DFT results

A C atom (in C9H9O3Ru; bonded to O and Ru, and to Pt of the surface; C-O 1.17 Å, C-Ru 2.00 Å, C-surface Pt 2.04 Å) of the adsorbed product of the step Ru(dmbd)(CO)3 → C9H9O3Ru* + H* (Ru(dmbd)(CO)3 dissociates at a C-H bond of one of the diene's methyls; dmbd = 2,3-dimethylbutadiene) on Pt(111)-(2×2)-O (θ = 1/4, fcc sites) (θ = 0.94 nm⁻²) was studied in r²SCAN ΔSCF on r²SCAN+rVV10 geometries (remark: its lab check passed, but had no case like this; the program warned about the relaxation's electronic state; the product may have lower forms), where its binding energy of the C 1s photoemission line (zero at the Fermi level, calibrated using one measured line) equals 286.13 eV.
A C atom (in C8H24N4O3Ta; bonded to 3 H and N; one of 7 alike) of the adsorbed product of the step O-Ta(NMe2)4* + O3 → O-Ta(NMe2)3(NMeCH2-OOOH)* (earlier: Ta(NMe2)5 binds at O-H and loses NMe2 as HNMe2) on (101)-oriented α-cristobalite SiO2 with a single-silanol surface concentration of 4.9 × 10¹⁴ cm⁻² (θ = 0.61 nm⁻²) was studied in HSE06 ΔSCF on r²SCAN+rVV10 geometries (remark: its lab check passed, but had no case like this; the product may have lower forms), where its C 1s binding energy (referenced to the vacuum level of the adsorbate-free surface, calibrated to one measured line) equals 291.08 eV.
Within PBEsol ΔSCF on r²SCAN+rVV10 geometries, a C atom (in C12H35HfN4; bonded to 2 H, N and C; one of 4 alike) of reacted Hf(NEtMe)4 (turned into C12H35HfN4 (with H3 from the slab, on O)) on TiN(111), with a full layer of O in the places of the next N, and H on one O in three (coverage 0.62 per nm²) (remark: its lab check passed, but had no case like this; an idealized termination; other products may be lower; the hole is probably overscreened in this small cell) is found to have a binding energy of the C 1s photoemission line (zero at the Fermi level, calibrated using one measured line) of 287.19 eV.
Within r²SCAN ΔSCF on r²SCAN+rVV10 geometries, a C atom (bonded to 3 H and C; one of 3 alike) of intact adsorbed tBuOH on pristine Cu(111) (θ = 1.14 nm⁻²) (remark: its lab check passed, but had no case like this; the hole is probably overscreened in this small cell) is found to have a binding energy of the C 1s photoemission line (zero at the Fermi level, calibrated using one measured line) of 284.89 eV.
Within r²SCAN ΔSCF on r²SCAN+rVV10 geometries, a C atom (in C2H6N; bonded to 3 H and N; one of 2 alike) of the adsorbed product of the step SiH(NMe2)3 → SiH(NMe2)2* + NMe2* on wurtzite (B4) ZnO with a bare (10-10) surface (θ = 0.75 nm⁻²) (remark: its lab check passed, but had no case like this; the product may have lower forms) is found to have a C 1s binding energy (referenced to the vacuum level of the adsorbate-free surface, calibrated to one measured line) of 290.14 eV.
A surface C atom (bonded to 3 C, and to C of the adsorbate; 0.1 Å above the adsorbate-free surface's top heavy atom; one of 4 alike) beside intact adsorbed pyridine on symmetrically dimerized bare diamond(100)(2×1) surface (θ = 0.99 nm⁻²) was studied in r²SCAN ΔSCF on r²SCAN+rVV10 geometries, where its C 1s binding energy (referenced to the vacuum level of the adsorbate-free surface, calibrated to one measured line) equals 290.29 eV, its C 1s binding energy shift relative to the substrate peak equals -0.66 eV, its initial-state part of BE(C 1s) − BE(substrate C 1s) equals -0.62 eV and its final-state component of the C 1s CLS (referenced to the substrate line) equals -0.04 eV.
Within PBEsol ΔSCF on r²SCAN+rVV10 geometries, a C atom (in CO; bonded to O, and to W of the surface) of the adsorbed product of the step W(CO)5* → W(CO)4* + CO* (earlier: W(CO)6 dissociates at its bond to CO) on bare W(110) (coverage 0.88 per nm²) (remark: its lab check passed, but had no case like this; the product may have lower forms) is found to have a binding energy of the C 1s photoemission line (zero at the Fermi level, calibrated using one measured line) of 285.37 eV.
Within PBEsol ΔSCF on r²SCAN+rVV10 geometries, a C atom (bonded to 3 H and O; one of 3 alike) of intact adsorbed Al(OMe)3 on hydroxylated α-Al2O3(0001) surface with 15.3 bridging OH groups per nm² (θ = 0.73 nm⁻²) (remark: its lab check passed, but had no case like this) is found to have a C 1s binding energy (referenced to the vacuum level of the adsorbate-free surface, calibrated to one measured line) of 290.97 eV.
Within r²SCAN ΔSCF on r²SCAN+rVV10 geometries, a C atom (bonded to 3 F and C; one of 2 alike) of intact adsorbed hexafluoroacetylacetone (enol) on clean (10-10)-oriented AlN surface (θ = 1.08 nm⁻²) (remark: its lab check passed, but had no case like this; at best metastable, as a reacted form is lower; less sure, as electrons probably drifted into a level that the hole pulls down) is found to have a C 1s binding energy (referenced to the vacuum level of the adsorbate-free surface, calibrated to one measured line) of 297.40 eV.
A C atom (in C2H5; bonded to 3 H and C) of reacted GaEt3 (split into C4H10Ga (on Ge) and C2H5 (on Ge)) on bare Ge(100), with buckled dimers (p(2×2)) (coverage 0.78 per nm²) was studied in PBEsol ΔSCF on r²SCAN+rVV10 geometries (remark: its lab check passed, but had no case like this; other products may be lower), where its C 1s binding energy (referenced to the vacuum level of the adsorbate-free surface, calibrated to one measured line) equals 289.30 eV.
A C atom (bonded to H, 2 C and Mo, and to Mo of the surface; one of 2 alike) of intact adsorbed Mo(C6H6)2 on pristine Mo(110) (θ = 0.89 nm⁻²) was studied in RPBE ΔSCF on r²SCAN+rVV10 geometries (remark: its lab check passed, but had no case like this; partly dissociated, with a bond stretched by over 18%), where its binding energy of the C 1s photoemission line (zero at the Fermi level, calibrated using one measured line) equals 284.36 eV.
A C atom (bonded to 2 H, C and Ga; C-C 1.53 Å, C-Ga 1.99 Å) of intact adsorbed GaEt3 on clean monoclinic ZrO2(-111) surface (θ = 0.75 nm⁻²) was studied in HSE06 ΔSCF on r²SCAN+rVV10 geometries (remark: its lab check passed, but had no case like this), where its C 1s binding energy (referenced to the vacuum level of the adsorbate-free surface, calibrated to one measured line) equals 288.22 eV.